DFT results

At the hybrid DFT (HSE06) level, Pd$_5$Au$_2$Zn$_2$(001) (space group No. 12) (11.3 Å thick film) (remark: doubtful: it includes the strain energy of another functional's geometry) shows a specific surface energy of 1.3 J/m².

At the mTASK level, Ag3O2 (space group R-3m) shows an electronic density of states near the Fermi level (within about 0.4 eV) of 0.518 states/eV per atom.

At the r2SCAN+SOC level, Ag$_3$SiTe$_4$(110) (space group No. 31) (11.3 Å thick film) shows an electronic density of states near the Fermi level (within about 0.2 eV) of 0.505 states/eV per atom.

At the vdW-DF-cx level, a Cd$_{Ir}$ center (site 2 of 2) in TaIr (space group No. 51) (on 1 of 12 sublattice sites) (remark: doubtful: it includes the strain energy of another functional's geometry) shows a substitutional energy of 2.3 eV.

At the PET-OMat-S (machine-learned potential) level, Ga$_2$PSb(010) (space group No. 12) (5.5 Å thick film) (remark: doubtful) shows a specific surface energy of 0.5 J/m².

According to DFT (PBEsol), In$_2$Ga$_2$STe$_5$ (space group No. 8) has an electronic density of states near the Fermi level (within about 0.4 eV) of 0.103 states/eV per atom.

At the hybrid DFT (HSE06) level, Zr$_3$TiN$_4$(100) (space group No. 139) (11.2 Å thick film) shows an E$_{vac}$ − E$_F$ of 2.2 eV.

According to vdW-DF-cx, Li$_4$ZrTiO$_6$ (space group No. 5) has an average volume per atom of 9 Å^3/atom.

At the DFT (LDA) level, the (110) surface of GeTe2 (space group I-42d) (12.3 Å film) shows a specific surface energy of 0.4 J/m².

According to hybrid DFT (HSE06), CsYCdBr$_6$(11$\bar{2}$0) (space group No. 149) (14.3 Å thick film) has a mean NN distance of 2.810 Å, a distance between the top and bottom atomic planes of the slab of 13.92 Å and a min. internuclear distance of 2.512 Å.

At the DFT (PBEsol) level, Al substituting for Ge (site 2 of 2) in La8PtGe5 (space group I-4) (1 in 10) shows a substitutional energy of 1.7 eV.

According to WC, a neutral V$_{O}$ center (5-fold site) in Ca$_5$Bi$_3$O$_{12}$ (space group No. 189) (cell size N$_{atoms}$ = 40) has an electronic density of states near the Fermi level (within about 0.4 eV) of 0.079 states/eV per atom.